Calculated properties

At the strained cells' stresses (r2SCAN) level, ZnBe4Se5 (Imm2) (temperature: 300, bands: hse06, carriers: holes, doping: 19) shows a longitudinal modulus, as AMSET was given it of 142 GPa.